## Pt9Cu3B5 (platinum copper boride) (P-62m, hexagonal), neutral point defect Vac(Cu), pure-element reservoirs, 34-atom supercell
r²SCAN+SOC results
remark: doubtful: it includes the strain energy of another functional's geometry
formation enthalpy: 0.4 eV

## Fe7InN2 (iron indium nitride) (Fm-3m, cubic)
r²SCAN results
total magnetic moment per atom: 1.8 μB per atom